Calculated properties

Crystal	Space group	System	Functional	Remark	Result
hexagonal V4C2AsSe	P-6m2	-	PBEsol+DMFT	-	largest lasting moment of a d shell in the paramagnet 0.271 μB; largest instantaneous moment of a d shell 1.822 μB; mass enhancement of the quasiparticles 1.277
hexagonal Mo4SiC2P	P-6m2	-	PBEsol+DMFT	-	largest lasting moment of a d shell in the paramagnet 0.123 μB; largest instantaneous moment of a d shell 1.748 μB; mass enhancement of the quasiparticles 1.113
cubic MnAl	Pm-3m	(001) plane strained biaxially by +1.6%	PBEsol+DMFT	-	largest lasting moment of a d shell in the paramagnet 1.960 μB; largest instantaneous moment of a d shell 2.564 μB
orthorhombic MnAu2In	Pmmm	-	PBEsol+DMFT	-	largest lasting moment of a d shell in the paramagnet 3.721 μB; largest instantaneous moment of a d shell 3.817 μB
trigonal HgMnTe2	P3m1	in the HgZnTe2 lattice	PBEsol+DMFT	-	largest lasting moment of a d shell in the paramagnet 4.248 μB; largest instantaneous moment of a d shell 4.306 μB
orthorhombic Ru4Ni2Pd3	Immm	-	PBEsol+DMFT	-	largest lasting moment of a d shell in the paramagnet 0.227 μB; largest instantaneous moment of a d shell 1.611 μB; mass enhancement of the quasiparticles 1.409
orthorhombic MoMn2AlB4	Pmmm	-	PBEsol+DMFT	-	largest lasting moment of a d shell in the paramagnet 1.097 μB; largest instantaneous moment of a d shell 2.158 μB; mass enhancement of the quasiparticles 2.613
triclinic VN4	P-1	-	PBEsol+DMFT	not the ground state	largest lasting moment of a d shell in the paramagnet 2.534 μB; largest instantaneous moment of a d shell 2.791 μB